Q: What does HSE06 hybrid DFT give for a neutral Se-on-S antisite (site 4 of 5) in Cd2Zn4S5Se (space group Cm) (36-atom cell)?
A: The avg. 1NN radial relaxation around the defect (+ outward, − inward) is 0.084 Å and the greatest distance moved by any host atom is 0.090 Å.

Q: What does PET-OMat-S (machine-learned potential) give for TiAu9 (space group C2/m)?
A: The wavenumber of the lowest-lying optical phonon at the Brillouin zone centre (negative if imaginary) is 35.26 cm-1.

Q: What does r2SCAN meta-GGA give for Ag3Hg2In3Te2Se6 (space group P1)?
A: The calculated density is 6.260 g/cm3, the mean nearest-neighbor separation is 2.652 Å, the lattice constant a is 6.226 Å, the unit cell dimension b is 6.273 Å, the cell length c is 12.21 Å and the avg. distance from Te to its 4 NNs is 2.790 Å.

Task: estimate the DFT-LDA result for a (100) film of MnAl (about 8 Å thick (on the ordered crystal's own axes), with Sn for the outermost Al).
Answer: DOS within ~0.2 eV of EF 0.776 states/eV per atom, spin polarization around the Fermi energy -2.27 % and maximum spin magnetic moment on a single atom 2.365 μB

Task: estimate the DFT (PBEsol) result for Hg at the B position in Mg3BN3 (magnesium boron nitride) (space group P4/mmm) (sublattice concentration 1/8) (remark: doubtful).
Answer: net μ_spin per cell 1 μB and maximum spin magnetic moment on a single atom 0.115 μB

Q: What does DFT (PBEsol) give for Ba6GaBiSb (space group P-6)?
A: The atomic volume is 40.9 Å^3/atom.

Q: What does r2SCAN meta-GGA give for a neutral Ca-on-Pt antisite (12-fold site) in CaPt5Sb (space group P-1) (42-atom cell)?
A: The DOS within ~0.4 eV of EF is 0.481 states/eV per atom.

Task: estimate the r2SCAN meta-GGA result for SrCoAsO6 (space group P312).
Answer: maximum spin magnetic moment on a single atom 1.337 μB

Task: estimate the r2SCAN+SOC result for a neutral Ge vacancy (4-fold site) in Sr2Cu4AlGe3 (space group P-4m2) (30-atom cell, from the pure elements) (remark: doubtful: it includes the strain energy of another functional's geometry).
Answer: energy of formation 2.14 eV

Q: What does DFT (PBEsol) give for Lu2PdPtSi2 (space group Pc) (remark: doubtful: it relaxed to a cell whose proportions differ from the given one's by over 8%)?
A: The DOS within ~0.4 eV of EF is 0.573 states/eV per atom and the mixing energy relative to LuPtSi and LuPdSi in the I41md structure is -0.747 meV/atom.

Q: What does rev-vdW-DF2 give for In at the Mg position (site 2 of 2) in SrMg2Pt (space group R3m) (x_In = 6.25%)?
A: The DOS within ~0.4 eV of EF is 0.534 states/eV per atom.

Task: estimate the r2SCAN meta-GGA result for a (001) slab of NbAu2 (space group I4/mmm) (thickness t = 6.0 Å) (remark: doubtful).
Answer: DOS within ~0.2 eV of EF 1.130 states/eV per atom

Q: What does r2SCAN meta-GGA give for ordered LaGa0.5Al2.5 (space group Amm2)?
A: The E_form is -0.52 eV atom⁻¹.

Task: estimate the DFT (PBEsol) result for La3FeGa3Ge2 (space group P-62m).
Answer: atomic volume 21.1 Å^3/atom

Task: estimate the r2SCAN meta-GGA result for Cu at the Ga position in ordered BaGa0.5Al0.5 (space group R3m) (sublattice concentration 1/7).
Answer: DOS within ~0.4 eV of EF 0.823 states/eV per atom

Task: estimate the r2SCAN+SOC result for a neutral Nb monovacancy (site 3 of 3) in Nb7Rh (space group R-3m) (32-atom supercell).
Answer: DOS within ~0.4 eV of EF 0.902 states/eV per atom

Task: estimate the HSE06 hybrid DFT result for a (100) slab of SrGeV2O8 (space group C2/m) (thickness t = 8.4 Å).
Answer: ionization potential (IP) 7.42 eV

Q: What does HSE06 hybrid DFT give for a (11-20) slab of InSnI3 (space group R-3) (thickness t = 8.0 Å)?
A: The ionization potential (IP) is 5.79 eV.

Q: What does r2SCAN+rVV10 give for an isolated sheet of MnTa2F12 (space group P-1) (layer count 1)?
A: The E_form is -3.38 eV atom⁻¹.

Task: estimate the HSE06 hybrid DFT result for B substituting for Si (site 4 of 6) in Si6Ge5Sn (space group Pm) (1 in 24).
Answer: theoretical occupied-unoccupied gap 0.000 eV

Q: What does r2SCAN meta-GGA give for BaMgIn3 (space group I-4m2)?
A: The θD from the mean sound velocity is 236.9 K.

Task: estimate the HSE06 hybrid DFT result for a (110) slab of TiNb (space group I4/mmm) (thickness t = 11.4 Å) (remark: doubtful: it includes the strain energy of another functional's geometry).
Answer: surface energy per unit area 1.97 J/m²

Task: estimate the r2SCAN meta-GGA result for PtAu3In2 (space group C2/m).
Answer: lattice constant a 13.35 Å, unit cell dimension b 3.489 Å, cell length c 10.54 Å, calculated density 14.59 g/cm3, mean nearest-neighbor separation 2.788 Å and β (conventional cell) 109.7 °

Q: What does DFT (PBEsol) give for MnFeCo2Ni4 (space group P-4m2)?
A: The DOS within ~0.4 eV of EF is 1.098 states/eV per atom, the spin polarization around the Fermi energy is -4.95 % and the maximum spin magnetic moment on a single atom is 2.850 μB.